## TaPt (P4/mmm)
rMS-RPBEl results
DOS near EF (about ±0.2 eV): 0.518 states/eV per atom
average Fermi velocity: 6.687 10⁵ m/s

## Ta3GeC (Cmcm)
r2SCAN+SOC results
DOS near EF (about ±0.2 eV): 0.380 states/eV per atom

## TiRh7 (Fm-3m)
GGA-PBEsol results
DOS near EF (about ±0.2 eV): 0.854 states/eV per atom

## ScCuMnGe2 (I-4m2), lattice parameters set to YCuMnGe2 values
PBEsol+SOC results
DOS near EF (about ±0.2 eV): 0.596 states/eV per atom
max. atomic spin moment ms: 2.895 μ_B
max. abs. orbital moment on a single atom: 0.013 μ_B

## ScNi4Cd (F-43m), lattice parameters set to ScNi4Zn values
r²SCAN results
DOS near EF (about ±0.2 eV): 0.596 states/eV per atom
direction-averaged ωp: 4.012 eV
direction-averaged resistivity scaling figure of merit (ρ0λ): 11.76 10⁻¹⁶ Ω m²

## BaZnGa (Imm2), lattice parameters set to SrZnGa values
BLYP results
DOS near EF (about ±0.2 eV): 0.636 states/eV per atom

## CaGeO (P4/nmm), on the lattice of CaGeN
HISS results
DOS near EF (about ±0.2 eV): 0.209 states/eV per atom

## KAgBiCl6 (C2)
LDA results
remark: doubtful: the average over energy may be far from the value at the Fermi level itself, and can even change the other way
DOS near EF (about ±0.2 eV): 0.572 states/eV per atom

## PtNiSi (P4/nmm)
vdW-DF-cx results
DOS near EF (about ±0.2 eV): 0.116 states/eV per atom

## Mg6AlGe (P4/mmm)
GGA-PBEsol results
DOS near EF (about ±0.2 eV): 0.420 states/eV per atom

## ScIrCoIn (F-43m)
HSE06 results
DOS near EF (about ±0.2 eV): 0.144 states/eV per atom

## Mg5Au (P4/mmm)
WC results
DOS near EF (about ±0.2 eV): 0.371 states/eV per atom